r²SCAN run on Hf₃Sn in Cmcm, #63 finished: density of states within about 0.2 eV of the Fermi energy = 0.689 states/eV per atom